Computed values

wurtzite aluminium nitride, Cd dopant on an Al site, q = -1 by r²SCAN (remark: such values missed their lab check) -> average initial-state N 1s core-level shift (CLS, binding-energy scale) from pristine bulk for 3 atoms in the shell 2.2 Å from the defect center, lower in value of the shell's 2 environments -1.01 eV, initial-state N 1s core-level binding energy shift relative to the pristine crystal for an atom 2.2 Å from the defect center (higher value of 2 inequivalent site types at that distance) -0.79 eV, initial-state ΔBE(N 1s) vs. defect-free crystal (single atom at r = 3.1 Å from defect center) -0.35 eV
wurtzite GaN [P63mc], Cl on N's site, charge +2 by r²SCAN (remark: such values missed their lab check) -> average initial-state N 1s core-level shift (CLS, binding-energy scale) from pristine bulk for 4 atoms in the shell 3.2 Å from the defect center, lower in value of the shell's 2 environments 0.87 eV, mean N 1s BE shift vs. defect-free bulk in the initial-state approximation (5 atoms 3.2 Å from the defect centre, higher-valued of 2 groups at this distance) 0.92 eV, initial-state EB(defective) − EB(pristine) for N 1s, averaged over 3 atoms 3.3 Å from the defect center 0.94 eV